DFT results

Calculations on barium bismuth titanium oxide (BaBi7Ti6O24) in No. 1 with DFT (r2SCAN) yield a bulk over shear modulus of 1.61, a longitudinal sound speed of 4.56 km/s, a transverse sound speed of 2.66 km/s, a mean sound speed of 2.95 km/s, a Debye temperature of 372 K and a minimum lattice thermal conductivity of 0.99 W/(m K). Calculations on Ca5In4Ge in P4/mmm with DFT (r2SCAN) (remark: metallic, and in good metals electrons carry most of the heat) yield a bulk over shear modulus of 1.81, a longitudinal sound speed of 3.93 km/s, a transverse sound speed of 2.22 km/s, a mean sound speed of 2.47 km/s, a Debye temperature of 244 K and a minimum lattice thermal conductivity of 0.51 W/(m K). Calculations on Mg3Si2O5(OH)4 in No. 157 with r2SCAN+rVV10 yield a bulk over shear modulus of 2.21, a longitudinal sound speed of 6.93 km/s, a transverse sound speed of 3.68 km/s, a mean sound speed of 4.12 km/s, a Debye temperature of 573 K and a minimum lattice thermal conductivity of 1.7 W/(m K). Measurements on Mg3Si2O5(OH)4 (serpentine) find a longitudinal speed of sound of 6.63 km/s, a transverse speed of sound of 3.74 km/s and a Debye temperature of 540 K (from elastic constants). With DFT (r2SCAN), we obtain for intermetallic Sr7Al13 in No. 164 (remark: metallic, and in good metals electrons carry most of the heat) a bulk over shear modulus of 1.31, a longitudinal sound speed of 5.44 km/s, a transverse sound speed of 3.35 km/s, a mean sound speed of 3.69 km/s, a Debye temperature of 377 K and a minimum lattice thermal conductivity of 0.80 W/(m K). With DFT (r2SCAN), we obtain for intermetallic CuAu6Al2 in No. 69 (remark: metallic, and in good metals electrons carry most of the heat) a bulk over shear modulus of 6.63, a longitudinal sound speed of 3.42 km/s, a transverse sound speed of 1.21 km/s, a mean sound speed of 1.38 km/s, a Debye temperature of 162 K and a minimum lattice thermal conductivity of 0.51 W/(m K). Calculations on intermetallic Ba8CaAu4 in No. 12 with DFT (r2SCAN) (remark: metallic, and in good metals electrons carry most of the heat) yield a bulk over shear modulus of 2.21, a longitudinal sound speed of 2.13 km/s, a transverse sound speed of 1.13 km/s, a mean sound speed of 1.27 km/s, a Debye temperature of 103 K and a minimum lattice thermal conductivity of 0.18 W/(m K). With r2SCAN+rVV10, we obtain for hafnium vanadium telluride (HfVTe4) in No. 10 (remark: metallic, and in good metals electrons carry most of the heat) a bulk over shear modulus of 1.67, a longitudinal sound speed of 2.85 km/s, a transverse sound speed of 1.64 km/s, a mean sound speed of 1.82 km/s, a Debye temperature of 178 K and a minimum lattice thermal conductivity of 0.37 W/(m K). Calculations on magnesium hafnate in No. 62 with DFT (r2SCAN) yield a bulk over shear modulus of 1.81, a longitudinal sound speed of 6.51 km/s, a transverse sound speed of 3.68 km/s, a mean sound speed of 4.09 km/s, a Debye temperature of 543 K and a minimum lattice thermal conductivity of 1.5 W/(m K). Calculations on barium cobalt fluoride (Ba2Co3F10) in No. 12 with r2SCAN+U yield a bulk over shear modulus of 2.48, a longitudinal sound speed of 4.73 km/s, a transverse sound speed of 2.42 km/s, a mean sound speed of 2.71 km/s, a Debye temperature of 337 K and a minimum lattice thermal conductivity of 0.93 W/(m K). Calculations on intermetallic ScAl5 in No. 65 with DFT (r2SCAN) (remark: metallic, and in good metals electrons carry most of the heat) yield a bulk over shear modulus of 1.70, a longitudinal sound speed of 7.40 km/s, a transverse sound speed of 4.25 km/s, a mean sound speed of 4.72 km/s, a Debye temperature of 549 K and a minimum lattice thermal conductivity of 1.3 W/(m K). With r2SCAN+U, we obtain for strontium vanadium fluoride (SrVF5) in No. 15 a bulk over shear modulus of 2.82, a longitudinal sound speed of 5.49 km/s, a transverse sound speed of 2.70 km/s, a mean sound speed of 3.03 km/s, a Debye temperature of 357 K and a minimum lattice thermal conductivity of 0.95 W/(m K). Calculations on nickel tin selenide (Ni6SnSe2) in No. 107 with DFT (r2SCAN) (remark: metallic, and in good metals electrons carry most of the heat) yield a bulk over shear modulus of 2.36, a longitudinal sound speed of 4.92 km/s, a transverse sound speed of 2.56 km/s, a mean sound speed of 2.87 km/s, a Debye temperature of 355 K and a minimum lattice thermal conductivity of 0.97 W/(m K).